DFT results

compound; symmetry; experiment; theory; formation energy per atom [eV atom⁻¹]
anatase (titanium dioxide); -; formation enthalpy = -939.7 kJ/mol (anatase, 298 K); WC; -3.30
YScIn2N4; P4mm, #99; -; DFT (PBEsol); -0.89